Within rev-vdW-DF2, SiHF* ⟶ SiF* + H* at the Si-terminated (011) facet of RhSi (MnP structure type, lattice constants b < a < c) (remark: not checked against measurements) is found to have a reaction energy (each species adsorbed separately) of 0.08 eV.
the aqueous cleavage of the Si-O bond of Si(CH=CH2)(OH)2-OSiH3 (a cluster model of a low-k film or a silane's monolayer) by H3PO4 (1 M etchant, 3 more waters treated explicitly, associative channel) was studied in r2SCAN-D4/SMD//B3LYP-D4 (remark: this method missed its lab check), where its Gibbs energy barrier at 25 °C (largest rise from the reactants or any minimum reached first) equals 72.2 kJ/mol and its log10 of the Eyring rate per bond in s⁻¹ (25 °C, 1 mol/L of etchant) equals 0.2.
the reaction CH3NHCH* → CH3NHC* + H* on W(110) was studied in optB88-vdW//rev-vdW-DF2 (remark: not checked against measurements), where its reaction energy (each species adsorbed separately) equals -0.58 eV.
An O atom (bonded to 1 In, 1 Ga and 2 Zn at 1.97 to 2.20 Å) in non-crystalline In–Ga–Zn oxide with [In]:[Ga]:[Zn] = 2:2:1 (quenched, defect-free, sample ID 4) was studied in LAK on r2SCAN geometries (remark: such values missed their lab check; a learned potential made the glass), where its quadrupole coupling C_Q of ¹⁷O equals 1.67 MHz.
P21/c Hf0.5Zr0.5O2 with 12.5% of the cations replaced by Y, charge-balanced by O vacancies at 3.12% site concentration (in-plane lattice fixed to the polar phase's (111) plane at +2% biaxial strain, most stable orientation of this phase, one Hf14Zr14Y4O62 special quasirandom structure) was studied in r2SCAN+rVV10, where its effective coordination number of Y equals 6.7, its mean bond length of Y equals 2.280 Å, its effective coordination number of Hf equals 6.5, its mean bond length of Hf equals 2.116 Å, its effective coordination number of Zr equals 6.5 and its mean bond length of Zr equals 2.135 Å.
An O atom (neighbours Ga at 1.81 Å (which has 4 O), Ga at 1.85 Å (4 O), Zn at 2.13 Å (4 O), In at 2.35 Å (6 O); 3.1 Å from the defect) at an O vacancy (charge +2; the missing O was bonded to 1 In, 1 Ga and 2 Zn; nearest metals Zn at 2.3 Å, Zn at 2.3 Å, Ga at 2.9 Å, Ga at 3.2 Å and In at 3.7 Å) in amorphous In-Ga-Zn oxide (In:Ga:Zn = 4:2:3) was studied in DFT (r2SCAN) (remark: not checked against measurements; a learned potential made the glass; includes a lasting rearrangement of the glass; without the cell's charged background, about 0.2 eV higher per unit of positive charge; with the core hole its sign may differ), where its initial-state O 1s binding-energy shift (relative to its element's mean in the defect-free film) equals 1.02 eV and its initial-state O 1s binding-energy shift (relative to the same atom without the defect) equals 0.60 eV.
SiOCH(CH2N(CH3)2)(CH3) adsorbed on Ni/Si-terminated NiSi(010) (axes b < a < c) was studied in rev-vdW-DF2, where its shortest bond from adsorbate N to surface Si equals 2.18 Å, its shortest bond from adsorbate Si to surface Ni equals 2.24 Å, its shortest bond from adsorbate Si to surface Si equals 2.39 Å, its C-C bond length within the adsorbate equals 1.53 Å, its longest C-N bond length within the adsorbate equals 1.51 Å and its C-O bond length within the adsorbate equals 1.43 Å.
HfO2 in the polar orthorhombic Pca2_1 structure with Al replacing 3.12% and Sc replacing 3.12% of the cations, charge-balanced by vacancies on 1.56% of the O sites (σ = 0, Hf30AlScO63 SQS (one configuration), lowest path found for P reversal of 32 f.u., no constraint on the path) was studied in DFT (r2SCAN) (remark: not checked against measurements), where its switching barrier equals 61.2 meV per formula unit.
Within ωB97M-V//r2SCAN+rVV10, the reaction N-H* + Ru(EtCp)2 → N-Ru(EtCp)* + EtCpH (Ru(EtCp)2 = bis(ethylcyclopentadienyl)ruthenium) at a full inhibitor layer of acetic acid (bound by AcOH + NH2* → C2H3O2* + NH3; 4.3 per nm²), less one molecule per cell, on amorphous Si3N4 with surface densities of 4.3 NH2 and 4.3 NH per nm² (A = 1.16 nm² per cell) (remark: not checked against measurements; a spectator ligand has slipped on or left its metal; an unconfirmed saddle; its edge-sharing tetrahedra may be unusually reactive; one patch of a glass that a learned potential made; the slab has a lower form) is found to have a transition-state energy (relative to the separated reactants) of 2.50 eV, an activation barrier (from the adsorbed state) of 3.62 eV and a shift of the transition-state energy by the inhibitor (inhibited less uninhibited surface, each at its best site) of 0.51 eV.
One He atom in densified glassy SiO2 was studied in r2SCAN+rVV10 (remark: not checked against measurements; the glass is a bond-switching model), where its solution energy at the lowest site (from the free gas, negative if bound, median over 5 cells) equals -0.03 eV and its solution energy at the lowest site with zero-point energy (from the free gas, negative if bound, median over 5 cells) equals -0.01 eV.
a 180° domain wall of (100) orientation in Hf0.5Zr0.5O2 in its polar orthorhombic Pca2_1 structure (with the tetragonal pattern reversed and the polar layers in register, cations ordered in planes that alternate along c, at -3% biaxial strain across the polar axis) was studied in DFT (r2SCAN) (remark: not checked against measurements), where its wall energy equals 122.8 mJ/m², its barrier for the whole wall to move one step (with oxygen crossing the cation plane) equals 53.7 mJ/m² and its change in polarization across the wall (with oxygen crossing the cation plane) equals 131.4 μC/cm².
the breaking of the silicon–silicon bond in Si(SiH3)F2-SiH3 (a molecular model of silicon) by the F⁻ anion with the NH4⁺ cation in water (3 additional explicit water molecules, 1 M preassociated etchant, associative pathway) was studied in ωB97M-V/SMD//B3LYP-D4 (remark: this method missed its lab check; in ωB97M-V/SMD it lies below a neighboring minimum, so is no barrier from that side), where its Gibbs energy of the third transition state relative to the separated reactants (2 H transfers, 25 °C) equals 37.1 kJ/mol.